With rev-vdW-DF2, we obtain for ZrSnS4 (zirconium tin sulfide) [#164] (superlattice, 2/2 stacking) a volume of 22.7 Å³/atom.
With r²SCAN, we obtain for chalcopyrite BeSiN2 a lowest optical phonon at the zone centre (negative if imaginary) of 457.1 cm⁻¹, a mean lattice thermal conductivity at 300 K of 168.4 W/(m K), a lattice thermal conductivity across the c axis at 300 K of 158.4 W/(m K), a lattice thermal conductivity along the c axis at 300 K of 188.3 W/(m K) and a mean lattice thermal conductivity at 300 K with a single isotope of each element of 175.9 W/(m K).